DFT results

We ran PBEsol on rhombohedral Hf4ZrC5 (R-3m, #166) (-2.25% biaxial strain in the (0001) plane, other dimensions held) and found that its mean nearest-neighbour (NN) spacing is 2.272 Å, its shortest bond length from Hf to its first coordination sphere is 2.268 Å and its first-shell Hf bond distance (max.) is 2.272 Å.
When monoclinic PtNi3Al4 (Pm, #6) (+2% uniaxial strain along [010]) is calculated with PBEsol, the cell parameter a is 5.042 Å, the unit cell dimension b is 4.002 Å, the lattice parameter c is 5.288 Å, the D_calc is 7.774 g/cm3, the mean nearest-neighbour (NN) spacing is 2.434 Å and the shortest bond length from Al to its first coordination sphere is 2.400 Å.